Simulation summary

orthorhombic Cd1 S1 Se1 Zn1 [Pmn21], (100) slab, thickness t = 4.0 Å
functional: r2SCAN+D4
E_vac − E_CBM: 3.40 eV

tetragonal Br1 Cl5 Cs2 Os1 [I4mm], (100) slab, thickness t = 7.3 Å
functional: r2SCAN
E_vac − E_CBM: 5.01 eV

orthorhombic Al1 Ga1 N2 [Pna21], (010) slab, thickness t = 15.7 Å
functional: revTPSS
E_vac − E_CBM: 3.21 eV

BiSbSeTe2, P substituting for Sb in a sheet, 1 in 7
functional: HSE12s
remark: doubtful
E_vac − E_CBM: 4.44 eV

monoclinic I6 Lu1 Sb1 [C2], two-dimensional structure, 1L
functional: r2SCAN+D3(BJ)
E_vac − E_CBM: 3.44 eV

Ba2 Se4 Ti1, slab model of the (100) surface, about 7 Å thick, orientation given in the ordered crystal's axes, with sulfur in place of the outermost selenium
functional: vdW-DF3-opt1
remark: doubtful: the smearing may have much effect on the result
E_vac − E_CBM: 4.23 eV

tetragonal Cu1 S1 Tl1 [P4/nmm], two-dimensional structure, 1L
functional: MVS
E_vac − E_CBM: 2.50 eV

La2OSe2 [Cmc21], (110) surface, 12.0 Å film
functional: optPBE-vdW
E_vac − E_CBM: 3.64 eV

rhombohedral Ba1 Sr1 Te2 [R-3m], (10-10) slab, thickness t = 8.3 Å
functional: HSE03
E_vac − E_CBM: 3.00 eV

orthorhombic As2 Ba1 Mg1 Sr1 [Cmc21], (100) slab, thickness t = 6.8 Å
functional: PBEsol
E_vac − E_CBM: 3.25 eV

tetragonal C1 N2 Zn1 [I-42d], (110) slab, thickness t = 15.5 Å
functional: EV93
E_vac − E_CBM: 2.15 eV

monoclinic C2 Co1 La1 [Cc], (010) slab, thickness t = 10.8 Å
functional: AM05
E_vac − E_CBM: 2.51 eV

orthorhombic Ag2 Cd1 Se2 Si1 Te2 [Fmm2], (110) slab, thickness t = 15.1 Å
functional: LDA
E_vac − E_CBM: 4.51 eV

rhombohedral Cd1 Pb1 S1 Te1 [R3m], (11-20) slab, thickness t = 4.2 Å
functional: r2SCAN
E_vac − E_CBM: 3.27 eV

orthorhombic Cd2 Hg1 S2 Te1 [Imm2], (010) slab, thickness t = 12.9 Å
functional: HISS
E_vac − E_CBM: 4.08 eV

monoclinic Hf1 S6 Ti1 Zr1 [Cm], two-dimensional structure, 2 ML
functional: optB88-vdW
E_vac − E_CBM: 5.89 eV

TeSe2, Bi substituting for Te in a sheet, 1 in 12
functional: WC
remark: doubtful: the cells may differ in a second way, such as a distortion that only some of them made, so their differences needn't come from the stated change
E_vac − E_CBM: 4.52 eV

tetragonal Cd1 Fr1 P1 [P4/nmm], (100) slab, thickness t = 11.2 Å
functional: HSE06
E_vac − E_CBM: 2.54 eV

monoclinic Be2 Hg1 S4 Zn1 [Cm], (010) slab, thickness t = 9.2 Å
functional: PBEsol
E_vac − E_CBM: 3.79 eV

monoclinic Mg6 S5 Se1 [C2/m], (010) slab, thickness t = 16.6 Å
functional: HSE12s
E_vac − E_CBM: 2.99 eV

monoclinic Cu2 Hf1 Rb2 Te4 [C2/m], (010) slab, thickness t = 8.3 Å
functional: PBEsol
E_vac − E_CBM: 2.84 eV

tetragonal Fr1 In1 O2 [I-42d], (110) slab, thickness t = 20.2 Å
functional: r2SCAN
E_vac − E_CBM: 2.85 eV

BaSrCa2Sb2O [I4mm], (100) surface, 9.6 Å film
functional: r2SCAN
E_vac − E_CBM: 2.05 eV

hexagonal Cu1 K1 Te1 [P-6m2], (11-20) slab, thickness t = 15.4 Å
functional: HSE06
E_vac − E_CBM: 2.34 eV